Calculated properties

Formula	Symmetry	Case	Theory	Remark	Work function Φ [eV]	experiment
ZrHfCN	No. 123	(110) face, t_film = 9.2 Å	PBE	-	3.00	-
AlB2-type CrB₂	No. 191	(112̄0) face, t_film = 7.4 Å	r2SCAN	doubtful	5.62	CrB2 (P6/mmm): work function 3.18 eV